Simulation summary

HSE06 with spin–orbit coupling gives Ag2ZnSnTe3S (Cm) a undoped conductivity over relaxation time (300 K) of 0.00040 ×10¹⁸ per Ω m s, a undoped conductivity over relaxation time (600 K) of 0.057 ×10¹⁸ per Ω m s and a undoped conductivity over relaxation time (900 K) of 0.42 ×10¹⁸ per Ω m s.

r²SCAN and r²SCAN+rVV10 predicts that BaAg2GeTeS3 (P1) has an electronic permittivity of 6.81, an ionic permittivity of 7.47, a refractive index of 2.61, a birefringence of 0.259, a reflectance below the gap of 0.199 and an electronic polarisability of 32.0 Å³ per formula unit.

r2SCAN gives SrSbAsO6 (P312) (temperature: 300 K) a frequency below which heat is carried in 100 nm grains (50%) of 90 cm-1 and a frequency below which heat is carried in 100 nm grains (90%) of 287 cm-1.

r²SCAN with spin–orbit coupling gives conduction-band electrons in Ba4In6O13 (Iba2) (remark: The undoped crystal's own electrons and holes change the coefficient by 10 μV/K or more up to 10¹⁸ per cm³ at 900 K, and the second set's often at heavier doping and lower temperature too. Those values hang on the gap, and on giving electrons and holes the same relaxation time. r2SCAN usually makes a gap too narrow. HSE06 gives these bands a gap of 1.65 eV) a Seebeck coefficient at 600 K (doping 1e+18 per cm³) of -424 μV/K, a Seebeck coefficient at 600 K (doping 1e+19 per cm³) of -232 μV/K and a Seebeck coefficient at 600 K (doping 1e+20 per cm³) of -82 μV/K.